Calculated properties

- wurtzite ZnS [P63mc]: HSE06@PBE computed bandgap 3.38 eV; vs measured: band gap 3.91 eV (2H, 2 K, gap at Gamma)
- Ir2Se3 [Pbcn], (010) surface, 12.6 Å film: LAK EA 5.03 eV